Relaxed structures from a DFT study of C on Si's site at the Si core of the Frank partial of vacancy type in SiC (P63mc)

They can include metastable forms and reference structures, such as a clean host or a free molecule. Learned potentials proposed many of the starting structures, and made any amorphous part.

The defect in the dipole's cell (C361Si359, charge +1, net moment 1 μB), relaxed in r2SCAN:
720
Lattice="15.9459 -19.0004 0.0069 16.0182 19.0004 0.1043 0 0 12.3107" pbc="T T T"
Si 19.476 -8.433 0.048
C 14.199 -6.487 0.051
C 19.488 -6.545 0.071
Si 15.987 -5.93 0.069
Si 21.245 -5.864 0.074
C 16.038 -4.059 0.106
C 21.282 -4.001 0.084
C 10.71 -3.708 0.071
Si 17.805 -3.438 0.11
Si 12.553 -3.34 0.106
Si 21.398 -0.925 0.14
C 8.991 2.87 0.118
Si 21.254 3.984 0.147
C 10.69 5.608 0.116
Si 7.115 5.75 0.065
C 21.277 5.846 0.107
C 16.011 5.931 0.124
Si 12.461 6.381 0.12
Si 17.772 6.571 0.116
C 7.127 7.654 0.064
C 12.467 8.258 0.097
C 17.766 8.464 0.091
Si 10.659 8.687 0.086
Si 15.99 9.081 0.091
C 17.883 -1.566 0.15
C 12.693 -1.512 0.19
Si 10.989 -0.873 0.249
Si 16.143 -0.936 0.162
C 16.133 0.929 0.194
Si 19.557 1.544 0.223
Si 14.399 1.552 0.208
C 14.297 3.41 0.164
C 19.499 3.416 0.158
Si 10.741 3.755 0.154
Si 16.038 4.058 0.154
C 11.047 0.915 0.294
C 21.298 0.905 0.304
Si 9.239 1.045 0.398
Si 6.328 0.247 1.221
C 4.486 -0.357 1.349
C 7.996 -3.324 1.401
C 2.618 -2.9 1.442
Si 4.447 -2.31 1.417
Si 0.778 0.324 1.425
C 25.263 0.455 1.353
C 16.778 -16.752 1.468
C 18.616 -14.199 1.519
C 13.232 -14.037 1.5
Si 15.029 -13.486 1.512
Si 20.402 -13.515 1.545
C 15.041 -11.569 1.542
C 9.73 -11.101 1.518
Si 13.285 -10.823 1.536
C 7.943 -8.389 1.5
Si 11.514 -8.149 1.538
C 6.161 -5.676 1.475
Si 7.968 -5.234 1.459
Si 25.474 -2.973 1.545
C 29.056 -2.929 1.538
Si 24.233 -1.103 1.548
C 30.884 -0.305 1.535
Si 27.186 0.534 1.479
C 6.346 2.287 1.475
Si 2.656 2.881 1.468
Si 14.941 16.757 1.54
C 20.402 -11.587 1.572
Si 18.607 -10.995 1.561
C 18.6 -9.096 1.58
C 13.266 -8.929 1.555
C 23.923 -8.746 1.6
Si 16.831 -8.456 1.577
Si 22.118 -8.305 1.596
C 16.849 -6.567 1.604
C 22.117 -6.439 1.612
C 11.521 -6.265 1.557
Si 18.617 -5.937 1.613
Si 13.343 -5.834 1.592
Si 23.863 -5.714 1.602
C 18.661 -4.064 1.639
C 13.402 -3.983 1.64
C 23.838 -3.898 1.604
Si 20.416 -3.405 1.637
Si 9.814 -3.021 1.614
C 27.367 2.521 1.563
Si 29.186 3.028 1.574
Si 8.035 3.315 1.63
Si 23.883 3.785 1.572
C 8.028 5.219 1.617
C 23.935 5.636 1.585
Si 25.754 5.999 1.6
Si 9.778 6.103 1.646
Si 20.417 6.505 1.643
C 9.797 7.984 1.628
Si 7.982 8.377 1.605
C 15.119 8.428 1.634
C 20.416 8.389 1.621
Si 23.993 8.719 1.607
Si 13.325 8.952 1.631
Si 18.653 9.077 1.625
C 13.309 10.854 1.606
C 18.637 10.977 1.606
Si 11.499 11.319 1.59
Si 22.199 11.41 1.601
Si 16.852 11.636 1.603
C 11.471 13.25 1.563
C 16.833 13.559 1.582
Si 13.197 14.099 1.57
Si 18.63 14.172 1.575
Si 15.19 -3.419 1.651
C 15.283 -1.554 1.699
C 20.512 -1.546 1.675
Si 13.559 -0.916 1.726
Si 18.748 -0.94 1.69
Si 16.969 1.561 1.732
C 11.682 3.322 1.706
C 16.9 3.438 1.697
C 22.096 3.354 1.692
Si 13.417 3.994 1.697
Si 18.647 4.053 1.691
C 13.372 5.844 1.663
C 18.642 5.93 1.658
Si 15.127 6.541 1.659
C 9.937 -1.183 1.819
C 13.573 0.926 1.757
C 18.707 0.925 1.751
Si 11.839 1.51 1.808
Si 22.175 1.51 1.887
C 8.764 -0.104 2.064
C 7.301 -0.571 2.576
Si 24.482 1.275 2.834
Si 7.174 -2.525 2.894
Si 3.552 0.309 2.92
C 14.039 -16.69 3.004
Si 15.868 -16.096 3.013
C 15.912 -14.171 3.046
Si 12.381 -13.297 3.043
Si 8.846 -7.855 3.039
C 8.833 -5.953 3.017
Si 5.306 -4.953 3.006
C 5.339 -3.003 2.966
C 1.71 -0.324 2.954
C 28.056 -0.267 3.039
C 3.582 2.238 2.998
Si 5.395 2.914 3.024
Si 17.709 -13.554 3.061
C 17.717 -11.636 3.092
C 12.383 -11.383 3.07
Si 15.942 -10.968 3.086
Si 21.264 -10.884 3.121
Si 10.636 -10.571 3.06
C 15.937 -9.073 3.108
C 21.252 -8.998 3.129
C 10.6 -8.678 3.071
Si 14.179 -8.366 3.101
Si 19.473 -8.435 3.126
Si 24.796 -8.038 3.14
C 14.199 -6.487 3.128
C 24.796 -6.169 3.138
Si 15.987 -5.931 3.146
Si 10.662 -5.577 3.096
Si 26.511 -5.256 3.126
C 10.711 -3.708 3.149
Si 22.992 -3.317 3.138
C 26.482 -3.329 3.1
Si 28.14 -2.327 3.091
C 23.155 -1.421 3.112
Si 29.953 0.358 3.072
C 24.702 3.092 3.096
Si 26.545 3.325 3.111
C 5.382 4.872 3.077
C 26.602 5.247 3.135
Si 7.115 5.75 3.143
Si 23.076 6.323 3.138
C 7.127 7.654 3.141
C 23.076 8.2 3.145
C 10.662 10.574 3.139
C 21.3 10.845 3.143
C 15.967 10.986 3.146
Si 14.166 11.562 3.14
Si 19.533 11.585 3.141
C 14.131 13.503 3.117
C 19.521 13.507 3.119
Si 15.914 14.191 3.115
C 15.879 16.12 3.089
Si 17.71 16.75 3.08
C 19.482 -6.548 3.15
Si 21.237 -5.867 3.153
C 16.038 -4.059 3.182
C 21.256 -4.002 3.174
Si 17.805 -3.439 3.186
Si 12.554 -3.34 3.184
C 17.884 -1.566 3.226
Si 16.144 -0.936 3.239
Si 21.363 -0.915 3.23
C 8.991 2.87 3.196
C 14.297 3.411 3.241
C 19.496 3.42 3.236
Si 10.741 3.756 3.232
Si 21.253 3.987 3.226
Si 16.038 4.058 3.232
C 10.69 5.609 3.194
C 21.277 5.848 3.184
C 16.011 5.932 3.201
Si 12.461 6.382 3.197
Si 17.772 6.572 3.193
C 12.467 8.259 3.174
C 17.766 8.465 3.168
Si 10.66 8.691 3.163
Si 21.32 8.952 3.156
Si 15.989 9.083 3.168
C 12.694 -1.512 3.268
Si 10.99 -0.873 3.327
C 16.132 0.929 3.271
Si 19.545 1.55 3.302
Si 14.399 1.552 3.286
C 11.048 0.915 3.372
C 21.279 0.913 3.384
Si 9.239 1.045 3.475
Si 6.327 0.247 4.299
C 4.485 -0.357 4.426
C 25.258 0.461 4.425
C 16.779 -16.752 4.546
Si 7.968 -5.234 4.537
C 7.996 -3.324 4.478
C 2.613 -2.9 4.52
Si 4.444 -2.31 4.494
Si 0.779 0.326 4.503
Si 2.656 2.881 4.546
C 18.616 -14.199 4.596
C 13.233 -14.036 4.577
Si 15.03 -13.486 4.59
Si 20.402 -13.516 4.624
C 15.042 -11.568 4.62
C 9.73 -11.099 4.595
Si 18.606 -10.995 4.639
Si 13.285 -10.822 4.614
C 13.266 -8.929 4.633
C 7.942 -8.389 4.578
Si 11.514 -8.149 4.616
C 11.522 -6.265 4.635
C 6.161 -5.676 4.553
C 29.092 -2.926 4.643
Si 24.227 -1.101 4.618
C 30.886 -0.303 4.614
Si 27.184 0.533 4.557
C 6.346 2.287 4.552
C 27.366 2.521 4.64
Si 14.954 16.758 4.631
C 20.401 -11.589 4.651
C 18.598 -9.097 4.659
C 23.923 -8.747 4.678
Si 16.83 -8.457 4.655
Si 22.118 -8.306 4.673
C 16.846 -6.568 4.683
C 22.117 -6.439 4.688
Si 18.612 -5.938 4.692
Si 13.344 -5.834 4.67
Si 23.864 -5.71 4.678
C 18.65 -4.066 4.721
C 13.403 -3.983 4.718
C 23.845 -3.89 4.675
Si 15.192 -3.419 4.729
Si 20.399 -3.406 4.72
Si 9.814 -3.021 4.691
Si 25.492 -2.971 4.669
Si 29.186 3.028 4.652
Si 8.035 3.315 4.707
Si 23.881 3.797 4.657
C 8.029 5.219 4.695
C 23.934 5.644 4.667
C 13.372 5.844 4.741
C 18.642 5.931 4.737
Si 25.755 6.002 4.679
Si 9.779 6.105 4.724
Si 15.128 6.541 4.736
Si 20.417 6.506 4.722
C 9.798 7.987 4.706
Si 7.982 8.377 4.683
C 15.121 8.427 4.712
C 20.416 8.389 4.699
Si 23.993 8.718 4.686
Si 13.328 8.95 4.709
Si 18.653 9.077 4.703
C 13.314 10.85 4.685
C 18.636 10.977 4.684
Si 11.505 11.31 4.679
Si 22.199 11.41 4.679
Si 16.85 11.636 4.681
C 11.484 13.226 4.666
C 16.828 13.56 4.66
Si 13.204 14.097 4.658
Si 18.627 14.173 4.653
C 15.286 -1.554 4.778
C 20.494 -1.546 4.762
Si 13.561 -0.916 4.804
Si 18.738 -0.938 4.773
C 13.574 0.926 4.835
C 18.7 0.926 4.83
Si 16.965 1.562 4.811
C 11.682 3.322 4.783
C 16.899 3.439 4.775
C 22.096 3.356 4.769
Si 13.417 3.994 4.775
Si 18.646 4.055 4.77
C 9.937 -1.183 4.897
Si 11.839 1.51 4.886
Si 22.17 1.511 4.962
C 8.765 -0.103 5.141
C 7.301 -0.571 5.654
Si 24.481 1.272 5.914
C 5.339 -3.003 6.042
Si 7.174 -2.525 5.971
C 1.71 -0.324 6.032
Si 3.552 0.309 5.997
C 14.039 -16.69 6.082
Si 15.869 -16.096 6.091
C 15.912 -14.171 6.124
Si 17.709 -13.554 6.139
Si 12.381 -13.297 6.121
C 12.383 -11.383 6.148
Si 10.636 -10.571 6.138
C 10.6 -8.678 6.149
Si 8.846 -7.855 6.117
C 8.833 -5.953 6.094
Si 5.306 -4.953 6.083
C 28.057 -0.267 6.119
C 3.582 2.238 6.076
Si 5.395 2.914 6.101
C 17.717 -11.636 6.171
Si 15.942 -10.968 6.165
Si 21.264 -10.884 6.198
C 15.937 -9.073 6.187
C 21.252 -8.998 6.207
Si 14.179 -8.366 6.179
Si 19.473 -8.435 6.204
Si 24.796 -8.038 6.218
C 14.199 -6.487 6.207
C 19.482 -6.548 6.228
C 24.797 -6.17 6.215
Si 15.987 -5.931 6.226
Si 21.237 -5.867 6.229
Si 10.662 -5.577 6.174
Si 26.511 -5.256 6.219
C 21.256 -4.002 6.249
C 10.711 -3.708 6.227
Si 22.992 -3.317 6.211
C 26.482 -3.329 6.231
Si 28.141 -2.327 6.186
C 23.155 -1.42 6.188
Si 29.954 0.358 6.15
C 24.701 3.089 6.175
Si 26.545 3.324 6.189
C 5.382 4.872 6.155
C 26.602 5.247 6.213
Si 7.116 5.75 6.22
Si 23.077 6.321 6.22
C 7.127 7.654 6.219
C 23.077 8.199 6.224
C 17.766 8.465 6.247
Si 10.661 8.691 6.244
Si 21.32 8.952 6.234
Si 15.989 9.083 6.247
C 10.662 10.574 6.224
C 21.3 10.845 6.221
C 15.967 10.986 6.225
Si 14.166 11.562 6.221
Si 19.533 11.585 6.218
C 14.131 13.504 6.204
C 19.521 13.507 6.196
Si 15.914 14.191 6.197
C 15.88 16.12 6.179
Si 17.71 16.751 6.164
C 16.038 -4.059 6.264
Si 17.806 -3.439 6.27
Si 12.555 -3.34 6.261
C 17.884 -1.566 6.311
C 12.695 -1.512 6.345
Si 16.144 -0.936 6.32
Si 21.363 -0.915 6.307
C 8.991 2.87 6.273
C 14.297 3.411 6.319
C 19.496 3.42 6.313
Si 10.741 3.756 6.309
Si 21.254 3.985 6.305
Si 16.038 4.058 6.31
C 10.69 5.609 6.271
C 21.278 5.847 6.264
C 16.011 5.932 6.28
Si 12.461 6.382 6.275
Si 17.772 6.572 6.272
C 12.467 8.259 6.252
Si 10.99 -0.873 6.404
C 11.048 0.915 6.45
C 16.132 0.929 6.351
Si 19.544 1.549 6.379
Si 14.399 1.552 6.364
C 21.277 0.913 6.459
Si 9.239 1.045 6.553
Si 6.328 0.247 7.377
C 4.486 -0.356 7.504
C 25.266 0.452 7.497
C 16.779 -16.752 7.624
C 6.161 -5.676 7.63
Si 7.968 -5.234 7.614
C 7.996 -3.324 7.555
C 2.619 -2.9 7.598
Si 4.447 -2.31 7.572
Si 0.779 0.325 7.581
Si 27.187 0.533 7.635
C 6.346 2.287 7.63
Si 2.657 2.881 7.624
C 18.616 -14.199 7.674
C 13.232 -14.037 7.655
Si 15.029 -13.487 7.668
Si 20.402 -13.515 7.702
C 15.041 -11.569 7.698
C 20.402 -11.587 7.729
C 9.73 -11.102 7.673
Si 18.607 -10.995 7.717
Si 13.285 -10.823 7.692
C 18.6 -9.096 7.737
C 13.266 -8.93 7.711
Si 16.831 -8.456 7.733
C 7.943 -8.389 7.655
Si 11.514 -8.15 7.694
C 11.521 -6.265 7.713
Si 13.343 -5.834 7.748
C 23.838 -3.9 7.745
C 29.058 -2.929 7.748
Si 24.232 -1.106 7.689
C 30.884 -0.305 7.693
C 27.366 2.52 7.717
Si 29.186 3.028 7.73
Si 23.883 3.781 7.741
C 23.936 5.633 7.749
C 16.833 13.559 7.738
Si 13.198 14.099 7.745
Si 18.63 14.172 7.73
Si 14.942 16.757 7.721
C 23.924 -8.747 7.756
Si 22.117 -8.306 7.75
C 16.849 -6.567 7.761
C 22.117 -6.44 7.764
Si 18.617 -5.937 7.771
Si 23.863 -5.715 7.753
C 18.661 -4.064 7.804
C 13.402 -3.983 7.796
Si 15.19 -3.419 7.808
Si 20.416 -3.406 7.804
Si 9.814 -3.021 7.769
Si 25.473 -2.974 7.792
C 20.513 -1.546 7.85
Si 8.035 3.315 7.785
C 22.097 3.349 7.848
Si 18.647 4.053 7.848
C 8.028 5.219 7.773
C 13.372 5.844 7.819
C 18.642 5.93 7.815
Si 25.754 5.998 7.757
Si 9.778 6.103 7.801
Si 15.127 6.541 7.814
Si 20.417 6.505 7.8
C 9.797 7.984 7.783
Si 7.982 8.377 7.76
C 15.119 8.428 7.79
C 20.416 8.388 7.777
Si 23.993 8.719 7.764
Si 13.325 8.952 7.787
Si 18.653 9.077 7.781
C 13.309 10.854 7.764
C 18.637 10.977 7.761
Si 11.499 11.319 7.768
Si 22.199 11.41 7.757
Si 16.852 11.636 7.759
C 11.472 13.25 7.768
C 15.284 -1.554 7.856
Si 13.559 -0.916 7.883
Si 18.749 -0.94 7.855
C 13.573 0.926 7.913
C 18.704 0.924 7.909
Si 16.968 1.561 7.89
C 11.682 3.322 7.861
C 16.9 3.438 7.853
Si 13.417 3.994 7.853
C 9.937 -1.183 7.974
Si 11.839 1.51 7.964
Si 22.175 1.503 8.035
C 8.765 -0.103 8.219
C 7.302 -0.571 8.731
Si 7.174 -2.525 9.049
Si 24.488 1.226 9.003
C 5.34 -3.003 9.12
C 1.712 -0.324 9.11
Si 3.552 0.309 9.075
C 14.039 -16.69 9.159
Si 15.869 -16.095 9.168
C 15.912 -14.171 9.202
Si 17.709 -13.553 9.217
Si 12.379 -13.3 9.199
C 17.717 -11.636 9.248
C 12.382 -11.385 9.225
Si 15.941 -10.968 9.242
Si 10.635 -10.572 9.215
C 10.6 -8.679 9.226
Si 8.846 -7.855 9.194
C 8.833 -5.953 9.172
Si 5.307 -4.953 9.161
C 28.06 -0.259 9.2
Si 29.954 0.358 9.228
C 3.583 2.238 9.154
Si 5.395 2.914 9.179
C 5.382 4.871 9.233
Si 17.715 16.75 9.239
Si 21.265 -10.881 9.278
C 15.937 -9.073 9.264
C 21.255 -8.992 9.287
Si 14.179 -8.367 9.257
Si 19.476 -8.433 9.283
Si 24.795 -8.039 9.298
C 14.199 -6.487 9.285
C 19.488 -6.546 9.307
C 24.793 -6.171 9.294
Si 15.987 -5.93 9.303
Si 21.245 -5.865 9.308
Si 10.662 -5.577 9.252
Si 26.484 -5.231 9.326
C 16.038 -4.059 9.34
C 21.281 -4.002 9.339
C 10.71 -3.708 9.304
Si 17.805 -3.438 9.346
Si 12.554 -3.34 9.339
Si 23.024 -3.324 9.291
Si 28.09 -2.317 9.3
C 23.206 -1.445 9.285
C 24.702 3.056 9.263
Si 26.544 3.315 9.269
C 26.599 5.24 9.291
C 10.69 5.608 9.349
Si 7.115 5.75 9.298
C 21.278 5.845 9.34
Si 23.077 6.321 9.296
Si 17.772 6.571 9.349
C 7.127 7.654 9.297
C 23.076 8.198 9.301
C 12.467 8.258 9.33
C 17.766 8.464 9.324
Si 10.659 8.687 9.32
Si 21.32 8.952 9.311
Si 15.989 9.081 9.324
C 10.658 10.567 9.3
C 21.301 10.844 9.298
C 15.969 10.985 9.302
Si 14.169 11.559 9.299
Si 19.534 11.584 9.296
C 14.139 13.5 9.279
C 19.523 13.507 9.274
Si 15.919 14.19 9.274
C 15.89 16.119 9.252
C 17.883 -1.566 9.387
C 12.693 -1.512 9.423
Si 16.144 -0.936 9.397
Si 21.397 -0.926 9.398
C 16.133 0.929 9.429
Si 14.399 1.552 9.442
C 8.991 2.87 9.351
C 14.297 3.41 9.397
C 19.499 3.416 9.391
Si 10.741 3.755 9.387
Si 21.255 3.983 9.383
Si 16.038 4.058 9.387
C 16.011 5.931 9.357
Si 12.461 6.381 9.352
C 26.329 -3.286 9.466
Si 10.989 -0.872 9.482
C 11.048 0.915 9.527
C 21.291 0.904 9.538
Si 19.553 1.544 9.457
Si 9.239 1.045 9.63
Si 6.328 0.247 10.454
C 7.996 -3.324 10.633
Si 4.448 -2.31 10.649
C 4.486 -0.356 10.582
C 25.294 0.351 10.586
C 16.779 -16.752 10.701
C 13.231 -14.038 10.733
Si 15.028 -13.487 10.745
C 7.943 -8.389 10.733
C 6.162 -5.676 10.708
Si 7.968 -5.234 10.692
C 2.62 -2.9 10.676
Si 0.779 0.325 10.658
Si 27.196 0.531 10.715
C 6.346 2.287 10.708
Si 2.657 2.881 10.701
C 18.616 -14.199 10.752
Si 20.402 -13.515 10.779
C 15.041 -11.569 10.775
C 20.401 -11.587 10.806
C 9.729 -11.102 10.751
Si 18.607 -10.994 10.794
Si 13.284 -10.824 10.769
C 18.6 -9.095 10.814
C 13.266 -8.93 10.788
C 23.925 -8.748 10.833
Si 16.831 -8.456 10.81
Si 22.127 -8.293 10.829
Si 11.514 -8.15 10.772
C 16.849 -6.567 10.838
C 22.137 -6.413 10.843
C 11.521 -6.265 10.79
Si 18.616 -5.937 10.848
Si 13.343 -5.834 10.826
Si 23.896 -5.677 10.832
C 23.99 -3.815 10.827
Si 9.814 -3.021 10.847
C 25.41 -2.983 10.821
C 29.092 -2.929 10.798
Si 24.355 -1.294 10.771
C 30.887 -0.304 10.77
C 27.365 2.517 10.796
Si 29.185 3.026 10.807
Si 23.882 3.784 10.813
C 23.935 5.635 10.822
Si 25.753 5.997 10.834
Si 7.981 8.376 10.838
Si 23.993 8.718 10.841
C 13.315 10.846 10.84
C 18.638 10.976 10.839
Si 11.506 11.306 10.834
Si 22.199 11.41 10.834
Si 16.853 11.635 10.836
C 11.488 13.216 10.821
C 16.835 13.558 10.815
Si 13.204 14.094 10.813
Si 18.631 14.172 10.808
Si 14.954 16.758 10.786
C 18.658 -4.064 10.877
C 13.402 -3.983 10.873
Si 15.19 -3.419 10.884
Si 20.411 -3.407 10.876
C 15.283 -1.554 10.933
C 20.508 -1.549 10.919
Si 18.747 -0.939 10.929
Si 8.035 3.315 10.863
C 11.682 3.322 10.938
C 16.9 3.437 10.93
C 22.097 3.35 10.925
Si 13.417 3.994 10.93
Si 18.648 4.052 10.925
C 8.028 5.219 10.85
C 13.372 5.843 10.896
C 18.642 5.929 10.892
Si 9.778 6.102 10.879
Si 15.128 6.54 10.892
Si 20.417 6.504 10.877
C 9.796 7.983 10.861
C 15.121 8.425 10.868
C 20.416 8.388 10.854
Si 13.328 8.947 10.864
Si 18.654 9.076 10.858
Si 13.559 -0.916 10.96
C 13.573 0.926 10.991
C 18.708 0.924 10.986
Si 11.839 1.51 11.041
Si 16.97 1.561 10.966
C 9.936 -1.183 11.052
Si 22.187 1.503 11.11
C 8.764 -0.103 11.297
C 7.301 -0.571 11.809
Si 24.49 1.224 12.049
Si 7.174 -2.525 12.127
C 14.039 -16.69 12.237
Si 15.868 -16.096 12.246
C 8.833 -5.953 12.249
Si 5.307 -4.953 12.239
C 26.327 -3.283 12.171
C 5.34 -3.003 12.199
C 1.712 -0.324 12.187
Si 3.552 0.309 12.153
C 3.582 2.238 12.231
C 15.912 -14.171 12.279
Si 17.709 -13.554 12.294
Si 12.379 -13.3 12.277
C 17.717 -11.636 12.325
C 12.382 -11.385 12.303
Si 15.941 -10.968 12.319
Si 10.636 -10.572 12.293
C 15.936 -9.073 12.341
C 10.6 -8.679 12.304
Si 14.179 -8.367 12.334
Si 8.846 -7.855 12.272
Si 10.662 -5.577 12.329
Si 26.484 -5.23 12.329
Si 28.087 -2.318 12.286
C 23.209 -1.439 12.325
C 28.059 -0.26 12.269
Si 29.954 0.358 12.305
Si 5.395 2.914 12.257
C 24.703 3.059 12.32
Si 26.543 3.317 12.344
C 5.382 4.872 12.31
Si 15.919 14.19 12.349
C 15.89 16.119 12.326
Si 17.715 16.75 12.316
Si 21.265 -10.881 12.352
C 21.255 -8.991 12.359
Si 24.795 -8.038 12.371
C 24.793 -6.17 12.37
Si 23.027 -3.32 12.366
C 26.599 5.242 12.368
Si 23.076 6.322 12.371
C 23.076 8.199 12.378
Si 21.32 8.952 12.389
C 10.658 10.567 12.373
C 21.301 10.845 12.376
C 15.969 10.985 12.379
Si 14.169 11.559 12.374
Si 19.534 11.584 12.374
C 14.139 13.5 12.353
C 19.523 13.507 12.352
